First-principles data

| Compound | Space group | Method | Energy relative to the I212121 order [meV/atom] |
|---|---|---|---|
| SnSi₃Ge₄ | No. 115 | GFN1-xTB (tight binding) | 13.33 |